Calculated properties

| compound | space group | system | method | remark | result |
|---|---|---|---|---|---|
| HF on clean monoclinic ZrO2(-111) | - | coverage 0.75 × 10¹⁴ cm⁻², molecular state | RPA@PBEsol//r²SCAN+rVV10 | not checked against measurements; at best metastable, as a reacted form is lower in r2SCAN+rVV10 | adsorption energy (negative if bound) -0.20 eV |
| gas-phase reaction MoO2Cl2(thf) → MoO2Cl2 + THF | - | thf: tetrahydrofuran | a collision-limit estimate on PBE0-D3(BJ) | not checked against measurements; at the collision or kT/h limit | log10 of an upper bound on the high-pressure rate constant in s⁻¹ (200 °C) 13.0; log10 of an upper bound on the high-pressure rate constant in s⁻¹ (300 °C) 13.1 |
| gas-phase reaction SnCl3(OPh) → SnCl3 + OPh | - | - | a collision-limit estimate on CCSD(T)//PBE0-D3(BJ) | not checked against measurements | log10 of an upper bound on the high-pressure rate constant in s⁻¹ (200 °C) -7.5; log10 of an upper bound on the high-pressure rate constant in s⁻¹ (300 °C) -2.8; log10 of an upper bound on the high-pressure rate constant in s⁻¹ (400 °C) 0.4 |
| gas-phase reaction CHCl3 → CCl3 + H | - | - | PBE0-D3(BJ) | - | C-H distance to the leaving ligand in the reactant 1.084 Å; total Wiberg-Mayer bond order to the leaving ligand 0.90; relaxed force constant of the bond that breaks 553 N/m; Bader charge on the leaving ligand in the reactant 0.13 e; electronic dissociation energy to unrelaxed fragments 419 kJ/mol |
| CHCO(a) → CH(a) + CO(a) on the molybdenum (110) surface | - | - | harmonic transition-state theory on rev-vdW-DF2 | this method missed its lab check on barriers | log10 of the forward rate constant in s⁻¹ (200 °C) 5.6; log10 of the forward rate constant in s⁻¹ (300 °C) 6.9; log10 of the forward rate constant in s⁻¹ (400 °C) 7.9; log10 of the backward rate constant in s⁻¹ (300 °C, per site at unit coverages) 3.6 |
| a-Ga2O3 | - | O atom (neighbours Ga at 1.90 Å (which has 5 O), Ga at 1.91 Å (5 O), Ga at 1.92 Å (4 O), Ga at 2.35 Å (6 O); 2.89 Å from the defect) at an O vacancy (charge +1; the missing O was bonded to 3 Ga; nearest metals Ga at 1.7 Å, Ga at 1.9 Å, Ga at 2.0 Å, Ga at 3.1 Å and Ga at 3.4 Å) | HSE06 on r²SCAN geometries | not checked against measurements; a learned potential made the glass; this form is never the stable one in HSE06 | isotropic ¹⁷O hyperfine coupling -42.5 MHz; principal ¹⁷O hyperfine value (smallest in size) -32.7 MHz; principal ¹⁷O hyperfine value (middle in size) -32.8 MHz; principal ¹⁷O hyperfine value (largest in size) -62.0 MHz |
| NiCl2 bulk phase | R-3m | etch reaction NiCl2(s) + dmpe(g) → NiCl2(dmpe)(g) (dmpe = 1,2-bis(dimethylphosphino)ethane) | RPBE//r²SCAN+rVV10 | only r2SCAN+rVV10 has a lab check's verdict; another spin state is close in energy | overall reaction energy per atom removed -1.60 eV |
| m-HfO2 | - | aluminum–fluorine complex (Al_Hf–F_i), charge -1, spin 1/2, about C1 symmetry, nucleus: O with 1 O at 2.07 Å, 3 Hf at 2.19 to 2.24 Å and 1 F at 2.36 Å, part of the defect and with the most spin | DD-PBE0 on HSE06 geometries | this charge is never the stable one | isotropic ¹⁷O hyperfine coupling a -53.1 MHz; axial ¹⁷O hyperfine coupling b (A∥ = a + 2b) -97.8 MHz; quadrupole coupling eQVzz/h of ¹⁷O -9.17 MHz; net spin on the atom (in its Voronoi cell) 0.610 electrons |
| Ti(OMe)4 adsorbed on fluorinated α-Al2O3(0001), with 15.3 bridging F per nm² | - | coverage 0.73 × 10¹⁴ cm⁻², molecular state | r²SCAN+rVV10 | not checked against measurements; counts from the monomer, though the vapour can be largely dimers | adsorption energy (negative if bound) -0.56 eV |
| N in-diffusion at Al-terminated RuAl(100) | - | most weakly bound N adatom at a coverage of 9.8 atoms/nm² (7 per cell), the rest remaining adsorbed, from its most stable surface site to its most stable subsurface site within 2.15 Å of the surface | rev-vdW-DF2 | not checked against measurements | overall barrier (without zero-point energy) 3.11 eV; zero-point correction to the barrier -0.03 eV; rate prefactor (300 °C) 8.5e+12 s⁻¹ |
| anion dissociation (RuF3Cl⁻ → RuF3 + Cl⁻, gas phase) | - | - | ωB97M-V//ωB97X-D3(BJ) | not checked against measurements | dissociation energy at 0 K 3.29 eV |
| Re | P6_3/mmc, No. 194 | substitutional nickel | DFT (r2SCAN) | not checked against measurements | solution energy (against bulk Ni) 0.02 eV |
| InGaZnO4 | P2/m | Ir on Ga's site, with its cations ordered, net spin 0 μB at charge +2 and 1 μB at charge +1 | hybrid DFT (HSE06) | - | mass-weighted displacement ΔQ between the charge states (+2/+1) 2.90 amu^½ Å; largest displacement of an atom between the charge states (+2/+1) 0.18 Å |
| α-quartz SiO2 | P3221 | Ge on Si's site, charge -1, spin 1/2, about C1 symmetry, nucleus: Si with 4 O at 1.60 to 1.64 Å, 2.97 Å from the atom with the most spin | PBEsol on HSE06 geometries | a lower, rearranged state exists; the isotropic part lacks core polarization | isotropic ²⁹Si hyperfine coupling a 6.84 MHz; axial ²⁹Si hyperfine coupling b (A∥ = a + 2b) -0.57 MHz |
| bare TiN(100) | - | surface Ti atom (bonded to 5 N, and to Cl of the adsorbate; 0.1 Å above the adsorbate-free surface's top heavy atom) beside reacted HCl (split into Cl (on Ti) and H (on Ti)), coverage 0.86 per nm² | r²SCAN ΔSCF on r²SCAN+rVV10 geometries | its lab check passed, but had no case like this; other products may be lower | core-level Ti 2p3/2 binding-energy shift (relative to the substrate's own line) 0.58 eV; initial-state part of the Ti 2p3/2 shift (relative to the substrate's own line) 0.66 eV; final-state (screening) part of the Ti 2p3/2 shift (relative to the substrate's own line) -0.08 eV |
| reaction Ru(acac)3* → Ru(acac)2* + acac* on Ru(0001) precovered with 3.8 NH per nm² | - | 1.59 nm² cell, acac: acetylacetonate | RPBE//rev-vdW-DF2 | the barrier may be too high, as the path starts above the reactants' lowest state; DFT didn't follow the whole path; the reactant is unbound in this method, so this means little | activation barrier from the adsorbed reactant 0.57 eV |